Computed values

Formula	Symmetry	Functional	Theoretical band gap [eV]
F6SeSr	R-3m	HSE06	5.29
C15H18N2	P-1	r2SCAN+rVV10	3.20
La7Pt2Te2	Imm2	r2SCAN	0.00
Ag3Br5	P-1	r2SCAN+rVV10	0.75
Y4Pd12P	Im-3m	r2SCAN	0.00
MnN3Sr	Cmcm	HSE06	0.00
GeNO2	P2/m	r2SCAN+rVV10	3.94
Cs2F6GaTl	Fm-3m	HSE06	6.16
FePt2Zr5	Pbam	r2SCAN	0.00
CuAlIBr3	P1	HSE06	4.07
F6InKMn	P-31c	r2SCAN+U	3.18
C7H5Br2NO2	P-1	HSE06	3.65